MnRh$_3$Pt (space group P2$_1$/m, #11) | BEEF-vdW (remark: not the ground state) | calculated band gap 0.00 eV